Computed values

Within DFT-HSE06, a (110)-oriented surface of InCoIrHf (F-43m) (d<sub>slab</sub> = 6.7 Å) (remark: doubtful) is found to have a work function of 4.34 eV.

Within TASK, SnTiZrS<sub>6</sub> (R3) is found to have a calculated smallest direct gap of 1.295 eV.

Within SCAN+rVV10, neutral lanthanum on the yttrium site in YLaBC<sub>2</sub> (I4mm) (25-atom simulation cell, with respect to the elemental phases) (remark: doubtful: it includes the strain energy of another functional's geometry) is found to have a formation energy of 0.06 eV.

Within HISS, a (110)-oriented surface of AlPdPtMg (F-43m) (d<sub>slab</sub> = 8.7 Å) is found to have a density of states within about 0.2 eV of the Fermi level of 0.297 states/eV per atom.

Within DFT-PBEsol, CsCl-type AlOs is found to have a volume of 13.4 Å³/atom.

Within DFT-r2SCAN, a neutral missing lanthanum atom in Ru<sub>2</sub>LaGeN (Cmcm) (30-atom simulation cell, with respect to the elemental phases) is found to have a formation energy of 4.62 eV.

A (11-20)-oriented surface of Cd<sub>3</sub>STe<sub>2</sub> (P3m1) (d<sub>slab</sub> = 6.6 Å) was studied in DFT-HSE06, where its mean distance to the nearest neighbour equals 2.644 Å, its distance between the film's outermost nuclei equals 5.069 Å and its shortest distance between two atoms equals 2.470 Å.

Within DFT-r2SCAN, neutral zinc on the hafnium site (next to 3 Hf, 1 Sc and 12 Zn) in Zn<sub>8</sub>Hf<sub>3</sub>Sc (P3m1) (36-atom simulation cell, with respect to the elemental phases) is found to have a formation energy of 0.38 eV.

The (110) surface of YSc4 (I4/mmm) (7.0 Å film) was studied in rev-vdW-DF2, where its density of states within about 0.2 eV of the Fermi level equals 2.666 states/eV per atom.

Within DFT-PBEsol, Sc substituting for Ag in L12 Pt3Ag (Pm-3m) (1 in 8) is found to have a density of states within about 0.4 eV of the Fermi level of 0.842 states/eV per atom.

Within DFT-PBEsol, CdHg4Se2Te3 (I-4m2) is found to have an elastic constant C44 of 19.05 GPa, a Poisson's ratio (Hill average) of 0.363, a longitudinal speed of sound in a polycrystal of 2.899 km/s, a transverse speed of sound in a polycrystal of 1.345 km/s and an elastic Debye temperature of 141.9 K.

A (110)-oriented surface of fluorite neptunium dioxide (d<sub>slab</sub> = 9.4 Å) was studied in DFT-PBEsol, where its mean distance to the nearest neighbour equals 2.238 Å, its distance between the film's outermost nuclei equals 7.459 Å and its shortest distance between two atoms equals 2.189 Å.

Manganese replacing lithium (site 2 of 2) in GaLi<sub>3</sub>Cs<sub>2</sub>O<sub>4</sub> (Ibam) (1 out of 12) was studied in DFT-r2SCAN, where its lattice constant a equals 5.061 Å, its lattice constant b equals 10.13 Å, its lattice constant c equals 11.97 Å, its mean distance from the doped site to its 4 nearest neighbours equals 2.111 Å and its change in volume per atom equals 3.261 %.

MgMn2Cl6 (C2/m) was studied in vdW-DF2 (remark: not the ground state), where its largest spin moment on one atom equals 4.452 μB.

A (110)-oriented surface of cesium hexafluorotitanate (Cs<sub>2</sub>TiF<sub>6</sub>) (Fm-3m) (d<sub>slab</sub> = 6.4 Å) was studied in DFT-HSE06, where its calculated smallest direct gap equals 7.393 eV.

Within DFT-r2SCAN, iron replacing nickel (next to 8 Ni and 4 Ti) in Ni<sub>13</sub>Ti<sub>3</sub> (P-6m2) (1 out of 39) (remark: doubtful) is found to have a substitution energy of 0.73 eV.

Within mTASK, L12-ordered CuAu<sub>3</sub> is found to have a mean Fermi velocity of 10.30 10⁵ m/s.

A neutral missing oxygen atom (site 1 of 4) in Ti<sub>2</sub>WNbO<sub>8</sub> (Cmm2) (24 atoms per supercell) was studied in DFT-r2SCAN, where its density of states within about 0.4 eV of the Fermi level equals 0.334 states/eV per atom.

Within DFT-r2SCAN, nickel replacing rhodium (site 1 of 2) in RhSi<sub>3</sub>As<sub>2</sub> (P1) (1 out of 6) is found to have a substitution energy of 1.57 eV.

Within DFT-HSE06, the (110) surface of MgPtCuIn (F-43m) (9.0 Å film) (remark: doubtful) is found to have a density of states within about 0.2 eV of the Fermi level of 0.222 states/eV per atom.

Within DFT-r2SCAN, iridium replacing rhodium (next to 1 Au and 6 La) in AuCoRh<sub>2</sub>La<sub>6</sub> (R3) (1 out of 8) is found to have a substitution energy of -0.18 eV.

A (100) slab of BiIn<sub>2</sub>Sr (about 10 Å thick, orientation given in the ordered crystal's axes, with gallium in place of the outermost indium) was studied in TM, where its work function equals 3.42 eV.

Within PET-MAD-S 1.6 (machine-learned potential), Zn substituting for Al in La2Ni4AlP3 (P-4m2) (1 in 4) is found to have a substitution energy of 0.50 eV.

Within PET-OMAD-S (machine-learned potential), GaIr<sub>2</sub>Ca<sub>2</sub> (Immm) is found to have a lowest optical phonon at the zone centre (negative if imaginary) of 103.6 cm⁻¹.

Ni<sub>5</sub>Pt<sub>4</sub>Ir (P4/mmm) was studied in DFT (LDA), where its density of states within about 0.4 eV of the Fermi level equals 1.557 states/eV per atom, its spin polarisation near the Fermi level equals -15.19 % and its largest spin moment on one atom equals 0.569 μB.

LaCsTe<sub>2</sub> (R-3m) was studied in HSEsol, where its calculated smallest direct gap equals 2.723 eV.

Cd<sub>5</sub>Mg<sub>3</sub>Se<sub>8</sub> (Pm) was studied in DFT-HSE06, where its calculated widest gap near the Fermi level equals 2.289 eV and its calculated gap between filled and empty levels equals 2.289 eV.

A 2D form of OsOCl<sub>2</sub> (Immm) (2-layer stack) was studied in r2SCAN+D3(BJ), where its mean distance to the nearest neighbour equals 2.117 Å, its height between the outermost atoms equals 8.780 Å and its mean spacing of the layers equals 5.603 Å.

Rhodium replacing germanium in chalcopyrite-type zinc germanium phosphide (1 out of 10) was studied in DFT-r2SCAN, where its net spin moment of the cell equals 0.996 μB and its largest spin moment on one atom equals 0.339 μB.

Within r2SCAN+rVV10, a neutral missing zirconium atom (5-fold site) in Zr<sub>2</sub>N<sub>2</sub>O (C2/m) (30-atom simulation cell, with respect to the elemental phases) is found to have a formation energy of 10.97 eV.

Within DFT-PBEsol, rhenium replacing copper in copper molybdate-III (1 out of 4) (remark: not the ground state; doubtful) is found to have a substitution energy of -2.08 eV.

Within DFT-PBEsol, a (010)-oriented surface of BiIn<sub>2</sub>IrO<sub>8</sub> (Cmmm) (d<sub>slab</sub> = 3.5 Å) (remark: not the ground state) is found to have an electron affinity of 5.61 eV.